At the DFT (r2SCAN) level, a (100)-oriented monoclinic SnSi₃ surface (#12) (slab thickness 13.2 Å, H-passivated) shows an IP of 4.78 eV.
At the DFT-PBEsol level, a (10-10)-oriented 2H-gallium antimonide surface (7.6 Å slab) shows an IP of 4.58 eV. As measured, GaSb (F-43m) has an ionisation energy of 4.8 eV (photoemission threshold).
At the PBE0@PBE level, a 2D sheet of monoclinic WMoS₄ (#8) (2-layer-thick film) (remark: doubtful) shows an IP of 5.94 eV.
According to DFT (r2SCAN), the (110) surface of cubic aluminum nitride (AlN) (#216) (13.9 Å slab) has an IP of 5.86 eV. As measured, AlN (P63mc) has an ionisation energy of 9.5 eV (air-exposed epitaxial film, unchanged after sputter and anneal, synchrotron ARUPS).